DFT results

compound	case	functional	remark	harmonic Gibbs free energy of adsorption at 10 Pa and 200 °C [eV]	harmonic Gibbs free energy of adsorption at 10 Pa and 300 °C [eV]	harmonic Gibbs free energy of adsorption at 10 Pa and 400 °C [eV]
HCHO/Ir(211)	-	optB88-vdW//rev-vdW-DF2	the same calculation in rev-vdW-DF2 missed its lab check on binding energies	-0.48	-0.22	0.03
CH3CH2CH3/Ru(10-15)	-	optB88-vdW//rev-vdW-DF2	the same calculation in rev-vdW-DF2 missed its lab check on binding energies	0.47	0.71	0.94
CH3C(CH2)CH3 adsorbed on Al-terminated θ-CuAl2(001)	-	optB88-vdW//rev-vdW-DF2	the same calculation in rev-vdW-DF2 missed its lab check on binding energies	0.26	0.53	0.80
CH3C(CH2)OH* on Al/Rh-terminated RhAl(110)	-	optB88-vdW//rev-vdW-DF2	the same calculation in rev-vdW-DF2 missed its lab check on binding energies	0.29	0.56	0.84
AlH2Cp adsorbed on Al/Co-terminated CoAl(110)	-	RPBE//rev-vdW-DF2	the same calculation in rev-vdW-DF2 missed its lab check on binding energies	-0.83	-0.52	-0.22
MoO2I(ads) on Si-terminated MoSi2(112), tetragonal phase	-	r2SCAN+rVV10//rev-vdW-DF2	the same calculation in rev-vdW-DF2 missed its lab check on binding energies; the surface itself rearranges	-3.91	-3.60	-3.30
WOCl3/W(110)	-	RPBE//rev-vdW-DF2	the same calculation in rev-vdW-DF2 missed its lab check on binding energies	-1.88	-1.57	-1.27
NO adsorbed on Si-terminated TiSi2(111) (Strukturbericht C54)	-	RPBE//rev-vdW-DF2	the same calculation in rev-vdW-DF2 missed its lab check on binding energies	-0.41	-0.15	0.11
Hacac* on Pt(111)	Hacac: acetylacetone (enol)	rev-vdW-DF2	this method missed its lab check on binding energies	0.27	0.57	0.87
C6H6/Rh(211)	-	r2SCAN+rVV10//rev-vdW-DF2	the same calculation in rev-vdW-DF2 missed its lab check on binding energies; the slab's lower magnetic state isn't used	-1.67	-1.40	-1.14
CoCl2* on Co/Si-terminated CoSi(100)	-	optB88-vdW//rev-vdW-DF2	the same calculation in rev-vdW-DF2 missed its lab check on binding energies	-2.46	-2.18	-1.90
SiH2(CH3)2/Mo(110)	-	rev-vdW-DF2	this method missed its lab check on binding energies; some starts fell apart, so it may be short-lived	-0.92	-0.66	-0.41